DFT results

InGaZnO4 (amorphous, low density, 4.75 g/cm³), O atom (bonded to 2 In and 2 Ga; 3.50 Å from the defect) at an O vacancy (charge +2; the missing O was bonded to 3 In; nearest metals In at 2.3 Å, In at 2.5 Å, In at 2.7 Å, Ga at 3.2 Å and Ga at 3.6 Å)
functional: r²SCAN
remark: such values missed their lab check; a learned potential made the glass
oxygen-17 quadrupolar coupling C_Q: 3.20 MHz
ηQ: 0.48

a-In–Ga–Zn–O with cation ratio In:Ga:Zn = 1:3:2, O atom (bonded to 2 Ga and 1 Zn; 3.05 Å from the defect) at interstitial H (charge -1; as H on metal; nearest metals In at 1.8 Å, Ga at 2.7 Å, Ga at 2.7 Å, Zn at 2.8 Å and Zn at 2.9 Å)
functional: LAK on r2SCAN geometries
remark: such values missed their lab check; a learned potential made the glass; usually not the lowest form at this charge
oxygen-17 quadrupolar coupling C_Q: 4.06 MHz

a-In–Ga–Zn–O with cation ratio In:Ga:Zn = 4:2:3, O atom (bonded to 1 In, 1 Ga and 1 Zn at 1.86 to 2.16 Å), defect-free, quenched sample 3
functional: r²SCAN
remark: such values missed their lab check; a learned potential made the glass
oxygen-17 quadrupolar coupling C_Q: 4.68 MHz
ηQ: 0.16

a-In–Ga–Zn–O with cation ratio In:Ga:Zn = 1:1:2, O atom (bonded to 2 In and 2 Zn; 2.79 Å from the defect) at interstitial H (charge -1; as a hydroxyl; nearest metals Zn at 2.4 Å, Zn at 2.5 Å, In at 2.7 Å, Zn at 2.8 Å and Zn at 3.3 Å)
functional: LAK on r2SCAN geometries
remark: such values missed their lab check; a learned potential made the glass; metals trap two of the electrons, and in HSE06 such forms are almost never as stable as charge +1; includes a lasting rearrangement of the glass
oxygen-17 quadrupolar coupling C_Q: 1.55 MHz

a-In–Ga–Zn–O with cation ratio In:Ga:Zn = 1:1:4, O atom (bonded to 3 In and 1 Zn at 2.15 to 2.32 Å), defect-free, quenched sample 4
functional: r2SCAN with semicore states
remark: such values missed their lab check; a learned potential made the glass
oxygen-17 quadrupolar coupling C_Q: 2.44 MHz

a-In–Ga–Zn–O with cation ratio In:Ga:Zn = 10:1:1, O atom (of a hydroxyl; neighbours Zn at 1.97 Å (which has 4 O), In at 2.28 Å (6 O), In at 2.45 Å (6 O); H at 0.992 Å; 0.99 Å from the defect) at interstitial H (charge -1; as a hydroxyl; nearest metals In at 2.6 Å, Zn at 2.6 Å, In at 2.7 Å, In at 2.8 Å and Zn at 2.9 Å)
functional: LAK on r2SCAN geometries
remark: such values missed their lab check; a learned potential made the glass; it may ionize in a larger cell; metals trap two of the electrons, and in HSE06 such forms are almost never as stable as charge +1
oxygen-17 quadrupolar coupling C_Q: -5.06 MHz
ηQ: 0.38

a-In–Ga–Zn–O with cation ratio In:Ga:Zn = 5:1:6, O atom (bonded to 2 In and 1 Zn at 1.91 to 2.09 Å), defect-free, quenched sample 2
functional: r²SCAN
remark: such values missed their lab check; a learned potential made the glass
oxygen-17 quadrupolar coupling C_Q: 3.65 MHz
ηQ: 0.75

a-In–Ga–Zn–O with cation ratio In:Ga:Zn = 1:2:1, O atom (bonded to 2 In and 1 Ga at 1.86 to 2.16 Å), defect-free, quenched sample 2
functional: r2SCAN with semicore states
remark: such values missed their lab check; a learned potential made the glass
oxygen-17 quadrupolar coupling C_Q: 5.10 MHz